First-principles data

compound; space group; system; functional; remark; result
AgGa4Al3; C2/m, monoclinic; -; r2SCAN+SOC; doubtful: it includes the strain energy of another functional's geometry; heat of formation 0.10 eV per atom
In5PAs2Sb2(100) surface; Imm2, orthorhombic; 4.4-Å-thick slab; LDA; doubtful: it includes the strain energy of another functional's geometry; surface energy σ 0.50 J/m2
Mg3La3Ir2Au; P-62m; (10-10) surface, 13.1 Å film; PBEsol; -; computed energy band gap 0.00 eV
TiSn4S2Se8; P3m1; neutral Se-on-S antisite (site 1 of 2), 60-atom cell; r2SCAN+D3(BJ); doubtful: the cells may differ in a second way, such as a distortion that only some of them made, so their differences needn't come from the stated change; largest displacement magnitude among host-lattice atoms 0.159 Å
CaCu2As2; P-3m1, trigonal; -; PBEsol; -; volume per atom 18.6 Å3/atom
Mo2Rh3Co3; P-6m2, hexagonal; neutral Co-on-Mo antisite (Co_{Mo}) (site 2 of 2), 24-atom supercell; r2SCAN+rVV10; -; "density of states within about 0.4 eV of the Fermi energy 0.699 states/eV per atom; spin polarization P close to the Fermi level -19.73 %; net spin magnetic moment per cell 13.81 Bohr magnetons; maximum local spin moment 2.138 Bohr magnetons"
Hf3TaS2Se6; P2/m, monoclinic; neutral vacant Hf site (Va_{Hf}) (next to 4 S and 2 Se), 36-atom supercell; r2SCAN+D3(BJ); doubtful: the cell, or its vacuum, may be too small for this result; density of states within about 0.4 eV of the Fermi energy 0.171 states/eV per atom
ordered LiBr0.5I0.5(110) surface; I-42d, tetragonal; 4.3-Å-thick slab; HSE06; -; E_vac − E_VBM 7.63 eV
TiTaMo6; P4/mmm, tetragonal; -; r²SCAN; -; volume per atom 15.9 Å3/atom
CuMnGaSeS2; P1; -; PBEsol+DMFT; not the ground state; "long-time d-shell moment in the paramagnet (maximum over sites) 4.737 Bohr magnetons; largest equal-time local magnetic moment of any d shell 4.766 Bohr magnetons"
γ-TeO2(100) surface; P212121, orthorhombic; 6.4-Å-thick slab; PBEsol; -; surface energy σ 0.51 J/m2
TiIr; -; film with its surfaces parallel to the (010) planes, film thickness ca. 8 Å, Miller indices {110} in the underlying tetragonal lattice, Ni substitution at the outermost Ir positions; r²SCAN; -; workfunction 4.06 eV
Cs2CrF6(110) surface; Fm-3m, cubic; 6.3-Å-thick slab; HSE06; -; electron affinity (EA) 5.16 eV
Sc4Ag2InAl(10-10) surface; R-3m, rhombohedral; 4.2-Å-thick slab; HSE06; -; workfunction 3.54 eV
TiMo3Ga2C2; P3m1, trigonal; -; MS1; -; density of states within about 0.2 eV of the Fermi energy 0.433 states/eV per atom
Al2B3P4As; R3m, rhombohedral; -; MACE-MPA-0 (machine-learned potential); -; heat of formation -0.19 eV per atom